{"compound": "reactant-side complex along the gas-phase abstraction path from CrO2Cl2 + CH3 to CrO2Cl + CH3Cl", "system": "doublet state", "method": "ωB97X-D3(BJ)", "Cr-Cl distance (bond that the reaction breaks) [Å]": 2.10, "Cr-Cl Mayer bond order (bond that the reaction breaks)": 1.04, "C-Cl distance (bond that the reaction forms) [Å]": 3.33, "C-Cl Mayer bond order (bond that the reaction forms)": 0.02}